transition-state theory on r²SCAN+rVV10 gives the reaction P(SiH3)3(g) → P(SiH3)2* + SiH3* (dissociative adsorption; the two halves go to the two atoms of one dimer) at whichever two nearby dimer atoms give the lowest path (bare Si and bare Si) on clean Si(001) 2×1 (2.36 nm² surface cell) (remark: this method missed its lab check on barriers; a lower path may exist) a log10 of the rate constant of crossing the barrier in s⁻¹ (from the adsorbed state, 400 °C) of 10.1, a log10 of the rate constant of crossing the barrier in s⁻¹ (from the adsorbed state, 600 °C) of 10.8, a log10 of the rate constant of crossing the barrier in s⁻¹ (from the adsorbed state, 800 °C) of 11.2 and a log10 of the rate constant of crossing the barrier in s⁻¹ (from the adsorbed state, 1000 °C) of 11.5.

transition-state theory on HSE06-D3(BJ)//r²SCAN+rVV10 predicts that the reaction Cl* + H* → HCl(g) (recombinative desorption) at the two atoms of one dimer (Ge-Cl and Ge-H) on otherwise Cl-covered Si(001)-2×1 (2.36 nm² cell) (remark: r2SCAN+rVV10 missed its lab check on barriers; the products lie above the transition state) has a log10 of the rate constant of crossing the barrier in s⁻¹ (400 °C) of 0.6, a log10 of the rate constant of crossing the barrier in s⁻¹ (600 °C) of 3.5, a log10 of the rate constant of crossing the barrier in s⁻¹ (800 °C) of 5.3 and a log10 of the rate constant of crossing the barrier in s⁻¹ (1000 °C) of 6.6.

transition-state theory on HSE06-D3(BJ)//r²SCAN+rVV10 predicts that the reaction O-Si(nPr)Cl2* + H2O → O-SiCl2(OH)* + C3H8 (co-reactant's ligand exchange; following O-H* + Si(nPr)Cl3 → O-Si(nPr)Cl2* + HCl; the grafted Si is bonded to one O of the surface) on α-cristobalite SiO2(101) with 4.9 single silanols per nm² (1.63 nm² cell) (remark: r2SCAN+rVV10 missed its lab check on barriers; a higher saddle may lie on the way) has a log10 of the rate constant of crossing the barrier in s⁻¹ (from the adsorbed state, 300 °C) of -7.9 and a log10 of the rate constant of crossing the barrier in s⁻¹ (from the adsorbed state, 400 °C) of -5.0.